First-principles data

| Compound | Symmetry | Case | Method | Remark | Result |
|---|---|---|---|---|---|
| cobalt disilicide | Fm-3m | vacancy-mediated Mo diffusion, substitutional on the Co site, paired with V_Co | r2SCAN | not checked against measurements; a structure wasn't relaxed in its final electronic state | solute–vacancy binding energy (positive = attractive) 0.82 eV |
| clean AlN(10-10) | - | band of the N-H stretch of NH bonded to three Al (one mode per cell) at the reacting site after the step N2H4(g) → N2H3* + H* (at two bonded surface atoms (bare Al and bare N)), 1.2 nm² cell | rev-vdW-DF2 | the product may have lower forms | average length of the bonds undergoing the stretching vibration 1.032 Å |
| aluminum antimonide | - | Co atom occupying an Al lattice site (Co_Al), each chemical potential set to the energy per atom of the pure element | r²SCAN+rVV10 with HSE06 band edges | not checked against measurements | E_form (E_F at midgap) 1.50 eV; most stable charge state with the Fermi level at midgap -1 e |
| SiH(GeH3)F-H + CH3CO3H reaction in water (Si-H bond oxidation, SiGe cluster model) | - | extra explicit H2O: 3, etchant: 1 mol/L, reaction type: multistep oxidation | ωB97M-V/C-PCM//B3LYP-D4 | this method missed its lab check | largest free energy barrier at 25 °C measured from the reactants or any preceding minimum 97.1 kJ/mol; base-10 logarithm of the per-bond Eyring rate in s⁻¹ at 25 °C and an etchant concentration of 1 mol L⁻¹ -4.2 |